1. zinc-blende Si$_{0.5}$Ge$_{0.5}$, point defect Fe$_\text{Si}$, ordered alloy, -1 charge state, S = 5/2, approximately T$_{d}$ symmetry: HSE06 hybrid DFT (remark: the ground state is unsure) integrated spin density summed over all Fe sites 3.89 electrons, integrated spin density summed over all Ge sites 0.65 electrons, integrated spin density summed over all Si sites 0.46 electrons
2. β-Ga$_{2}$O$_{3}$, Fe$_\text{Ga}$–H$_\text{i}$ center, spin-2 defect with charge 0, at the gallium site surrounded by 6 oxygen atoms at an average of 2.00 Å, symmetry close to C1: HSE06 hybrid DFT integrated spin density summed over all Fe sites 3.71 electrons, integrated spin density summed over all Ga sites 0.02 electrons, integrated spin density summed over all H sites 0.00 electrons, integrated spin density summed over all O sites 0.27 electrons
3. MgO (Fm-3m), Fe on Mg's site, charge +2, spin 2, about D4h symmetry: r2SCAN on HSE06 geometries integrated spin density summed over all Fe sites 3.45 electrons, integrated spin density summed over all Mg sites 0.04 electrons, integrated spin density summed over all O sites 0.52 electrons